DFT results

r²SCAN+D3(BJ) predicts that ordered Cd0.2Hg0.8S0.4Se0.6(010) (Imm2, orthorhombic) (8.5 Å slab) has a calculated band gap of 0.98 eV.
DFT-HSE06 predicts that Se_I (5-fold site) in Cs3LaI6 (P42/m, tetragonal) (sublattice concentration 1/24) has a calculated widest gap near the Fermi level of 2.060 eV, a calculated gap between filled and empty levels of 1.919 eV, a net spin moment of the cell of 1 μB and a largest spin moment on one atom of 0.668 μB.
rMS-RPBEl gives AuSn4Sb3 (Pmn21) (remark: doubtful: it includes the strain energy of another functional's geometry) an energy of formation of 0.01 eV per atom.
HISS gives Ti2N (P-31m, trigonal) a calculated band gap of 0.00 eV.
DFT-HSE06 predicts that HfTiCu3(100) (P4/nmm, tetragonal) (7.9 Å slab) has a density of states within about 0.2 eV of the Fermi level of 0.391 states/eV per atom.
DFT-PBEsol predicts that Ca2MgO3(11-20) (P-3m1, trigonal) (6.5 Å slab) has an electron affinity of 1.54 eV.
HISS predicts that a thin (010)-oriented layer of Mg2BN2Br (thickness ~10 Å, Ga replacing the outermost B atoms) has an ionization potential of 6.08 eV.
DFT-PBEsol gives Co3Sn2Se2 (R-3m) (remark: doubtful: the smearing may have much effect on the result) a largest spin moment on one atom of 0.290 μB.
DFT-r2SCAN predicts that Hf4CuZn (P4/mcc, tetragonal) has a lattice constant a of 6.797 Å, a lattice constant c of 4.882 Å, a density of 12.41 g/cm³, a mean distance to the nearest neighbour of 2.696 Å and a shortest distance between two atoms of 2.441 Å.
MACE-MPA-0 (machine-learned potential) predicts that TiCuAu8 (C2/m, monoclinic) has a transverse speed of sound in a polycrystal of 1.267 km/s and an elastic Debye temperature of 165.3 K.
DFT-r2SCAN predicts that Sc4FeIn3 (P4/mmm) (remark: doubtful) has a net moment of 0.06 μB per atom.
PET-OMAD-S (machine-learned potential) gives neutral V_Sn (site 2 of 2) in Y8InSn5 (I-4, tetragonal) (28-atom host supercell, chemical potentials taken from the elemental phases) a defect formation energy of 2.66 eV.
WC gives Y3ScO6 (R-3, rhombohedral) (remark: doubtful: it includes the strain energy of another functional's geometry) an energy of formation of -3.78 eV per atom.
DFT-HSE06 gives the (110) surface of FeRh2In (Fm-3m) (8.7 Å film) (remark: doubtful: it includes the strain energy of another functional's geometry) a surface energy of 1.72 J/m².
DFT-HSE06 predicts that S_P (site 2 of 3) in In7P3As3Sb (Imm2, orthorhombic) (sublattice concentration 1/6) has a calculated gap between filled and empty levels of 0.000 eV.
DFT-r2SCAN predicts that P_S in a sheet of CoTeS (sublattice concentration 1/12) has a lattice constant a of 3.390 Å, a height between the outermost atoms of 2.831 Å, a mean distance from the doped site to its 3 nearest neighbours of 2.168 Å and a change in area per atom of 1.514 %.
DFT-HSE06 predicts that Cu2CdSiTe3S (Pc, monoclinic) has an energy of mixing from Cu2CdSiS4 and Cu2CdSiTe4 in the Pmn21 structure of 27.69 meV/atom.
DFT-PBEsol gives Nb6Mo5Al(001) (Immm, orthorhombic) (13.6 Å slab) a work function of 4.79 eV.
r²SCAN+rVV10 gives neutral Ti_i in TiSnPtS6 (Cm, monoclinic) (27-site supercell) a largest shift of a host atom of 0.402 Å.
DFT-r2SCAN gives Zn substituting for Ag in AgCu7 (Fmmm) (1 in 4) a substitution energy of -0.76 eV.
DFT-HSE06 predicts that neutral As_Ga (next to 1 As and 3 Sb) in ordered In0.2Ga0.8As0.4Sb0.6 (Cm, monoclinic) (30-atom host supercell, chemical potentials taken from the elemental phases) (remark: doubtful: it includes the strain energy of another functional's geometry) has a defect formation energy of 2.11 eV.
DFT-HSE06 gives V5Cr3(110) (P4/mmm, tetragonal) (4.1 Å slab) a calculated band gap of 0.00 eV.
DFT-PBEsol predicts that Mg2Au3Bi(101) (P4/mmm, tetragonal) (6.3 Å slab) has a surface energy of 0.97 J/m².
PET-OMat-S (machine-learned potential) predicts that Hf2TaNi (P4/mmm, tetragonal) has a bulk modulus of 145 GPa.